With r2SCAN+U, we obtain for monoclinic Fe$_{2}$(OH)$_{3}$Cl [C2/m, #12] (remark: has imaginary modes) a most negative phonon frequency of -85 cm-1, a maximum phonon frequency of 3747 cm-1 and an ω$_{LO}$,max at Γ of 3747 cm-1.

Calculations on trigonal Cs$_{3}$As$_{2}$F$_{9}$ [P$\bar{3}$m1, #164] with DFT-r2SCAN (remark: has imaginary modes) yield a most negative phonon frequency of -164 cm-1, a maximum phonon frequency of 557 cm-1 and an ω$_{LO}$,max at Γ of 557 cm-1.

With DFT-r2SCAN, we obtain for orthorhombic Sr$_{2}$GaSbS$_{5}$ [Cmc2$_{1}$, #36] (remark: has imaginary modes) a most negative phonon frequency of -44 cm-1, a maximum phonon frequency of 384 cm-1 and an ω$_{LO}$,max at Γ of 384 cm-1.

With r2SCAN+rVV10, we obtain for AgInSnSe3 [Cmcm] (remark: has imaginary modes) a most negative phonon frequency of -22 cm-1, a maximum phonon frequency of 221 cm-1 and an ω$_{LO}$,max at Γ of 221 cm-1.

Calculations on SrSi(PO4)2 [C2/m] with DFT-r2SCAN (remark: has imaginary modes) yield a most negative phonon frequency of -40 cm-1, a maximum phonon frequency of 1268 cm-1 and an ω$_{LO}$,max at Γ of 1268 cm-1.

Calculations on calcium nickel ruthenium oxide (Ca₂NiRuO₆) [C2/m] with r2SCAN+U (remark: has imaginary modes) yield a most negative phonon frequency of -120 cm-1.

With DFT-r2SCAN, we obtain for cubic Ba$_{2}$TmNbO$_{6}$ [Fm$\bar{3}$m, #225] (remark: has imaginary modes) a most negative phonon frequency of -39 cm-1 and a maximum phonon frequency of 811 cm-1.

Calculations on CaCuScSe3 [Cmcm] with DFT-r2SCAN (remark: has imaginary modes) yield a most negative phonon frequency of -21 cm-1, a maximum phonon frequency of 283 cm-1 and an ω$_{LO}$,max at Γ of 283 cm-1.

Calculations on monoclinic Ta$_{3}$O$_{6}$N [Cm, #8] with DFT-r2SCAN (remark: has imaginary modes) yield a most negative phonon frequency of -35 cm-1 and a maximum phonon frequency of 1041 cm-1.

Calculations on tetragonal double perovskite Sr$_{2}$ZnWO$_{6}$ with DFT-r2SCAN (remark: has imaginary modes) yield a most negative phonon frequency of -18 cm-1 and a maximum phonon frequency of 846 cm-1.

Calculations on monoclinic Sn$_{2}$GeS$_{4}$ [Cm, #8] with r2SCAN+rVV10 (remark: has imaginary modes) yield a most negative phonon frequency of -53 cm-1, a maximum phonon frequency of 421 cm-1 and an ω$_{LO}$,max at Γ of 420 cm-1.

With DFT-r2SCAN, we obtain for rhombohedral Ba$_{2}$MgB$_{2}$S$_{6}$ [R$\bar{3}$m, #166] (remark: has imaginary modes) a most negative phonon frequency of -51 cm-1, a maximum phonon frequency of 883 cm-1 and an ω$_{LO}$,max at Γ of 883 cm-1.

With DFT-r2SCAN, we obtain for B2 SrO (remark: has imaginary modes) a most negative phonon frequency of -88 cm-1, a maximum phonon frequency of 461 cm-1 and an ω$_{LO}$,max at Γ of 461 cm-1. Measurements on SrO (Fm-3m) find a zone-centre LO phonon of 472 cm⁻¹.

Calculations on hexagonal W$_{3}$Se$_{4}$S$_{2}$ [P$\bar{6}$m2, #187] with r2SCAN+rVV10 (remark: has imaginary modes) yield a most negative phonon frequency of -9 cm-1, a maximum phonon frequency of 426 cm-1 and an ω$_{LO}$,max at Γ of 426 cm-1.

With r2SCAN+rVV10, we obtain for triclinic C$_{16}$H$_{20}$NiO$_{10}$ [P$\bar{1}$, #2] (remark: has imaginary modes) a most negative phonon frequency of -42 cm-1, a maximum phonon frequency of 3583 cm-1 and an ω$_{LO}$,max at Γ of 3576 cm-1.

With r2SCAN+rVV10, we obtain for orthorhombic LaAuS$_{2}$ [Pnnm, #58] (remark: has imaginary modes) a most negative phonon frequency of -18 cm-1 and a maximum phonon frequency of 342 cm-1.